Calculations on 3C-SiC (F-43m) with r2SCAN+rVV10 (remark: doubtful: it includes the strain energy of another functional's geometry) yield an energy relative to the R3m structure of -0.62 meV/atom.